Crystal, Space group, Theory, V/N [Å³ per atom]
Cu₃GeTa₂NbO₁₁, C2/c, r2SCAN+U, 11